When Lu2Mg3O6 [Cmc21] is calculated with r²SCAN, the rigidity modulus is 89 GPa and the modulus of elasticity is 224 GPa.
When Ti9CuC6Sb2 [C2/m] is calculated with GGA-PBEsol, the rigidity modulus is 92 GPa and the modulus of elasticity is 234 GPa.
When Mg24CrV5O30 [C2/m] is calculated with r²SCAN+U, the rigidity modulus is 107 GPa and the modulus of elasticity is 265 GPa.
We ran r²SCAN+rVV10 on Ta49As6Se17 [Pm] and found that its rigidity modulus is 63 GPa and its modulus of elasticity is 157 GPa.